## BeAs$_2$ (space group #14), evaluated at temperature T = 300 K
r2SCAN meta-GGA results
phonon thermal conductivity: 42 W/m-K
isotopically pure κ$_{ph}$: 42 W/m-K
lattice thermal conductivity at a grain size of 100 nm: 12 W/m-K
lattice component of thermal diffusivity: 23 mm²/s
C$_V$: 1.78 MJ/(m³ K)
mode-heat-capacity-weighted average anharmonic linewidth as a percentage of frequency: 0.27

## Sc$_3$Te$_2$S$_2$ (space group #12), evaluated at temperature T = 600 K
r2SCAN meta-GGA results
remark: metallic, and in good metals electrons carry most of the heat; the lattice part leaves out scattering by electrons, so may be too high
a-axis phonon thermal conductivity κ$_{ph}$: 2.6 W/m-K
lattice thermal conductivity κ$_l$ in the b direction: 3.4 W/m-K
c-axis lattice thermal conductivity: 2.5 W/m-K